formula; symmetry; system; functional; remark; result
W7Ge; No. 200; -; OFR2; -; volume 15.7 Å³/atom
ordered Ga0.75Al0.25P0.5As0.5; No. 156; uniaxial [1-100] strain of +0.8%; PBEsol; without LO-TO splitting; highest zone-center phonon frequency 417 cm-1